Computed values

PBEsol gives L12 ScPt₃(2 1 1) surface an E_surf of 2.39 J m-2.